## rhombohedral BeLi2MgN2 (R3m, No. 160)
r²SCAN results
computed VBM–CBM gap: 3.04 eV

## trigonal AlAs6In5 (P3m1, No. 156)
HSE results
computed direct band gap: 0.671 eV

## orthorhombic CdHg2Se3 (F222, No. 22)
PET-OMAD-S (machine-learned potential) results
remark: doubtful: it relaxed to a cell whose proportions differ from the given one's by over 8%; without LO-TO splitting
ω_max(Γ): 141 cm-1

## trigonal AlGaN2 (P3m1, No. 156)
PET-OMAD-S (machine-learned potential) results
volume per atom: 10.9 Å3/atom

## Mg3ZnGa2P2N8 (P1)
r²SCAN results
ΔEf: -0.88 eV atom⁻¹

## orthorhombic AuCClSe (Cmcm, No. 63), (010) in-plane biaxial strain of -1.5%, no out-of-plane cell relaxation
r2SCAN+D3(BJ) results
hole conductivity effective mass (directional harmonic mean): 1.107 mₑ

## trigonal C8Ge7Nb (P3m1, No. 156)
OFR2 results
reflectance (589 nm): 30.10 %
optical constant n at 589 nm: 3.405
extinction coefficient at 589 nm: 0.284
optical constant n at 193 nm: 3.022
extinction coefficient at 193 nm: 2.787

## orthorhombic OS8 (Pca2_1, No. 29), at 8 gigapascals
GW (G₀W₀@r2SCAN) results
computed direct band gap: 2.913 eV